DFT results

crystal & system & method & remark & transition level above valence band (0/-1) [eV] & transition level below conduction band (0/-1) [eV] & transition level above valence band (-1/-3) [eV] & transition level below conduction band (-1/-3) [eV] \\
\hline
chalcopyrite CuBSe$_{2}$ & B$_{Se}$ center & DD-RSH-CAM & further charges may be stable & 0.71 & 1.94 & 1.95 & 0.70 \\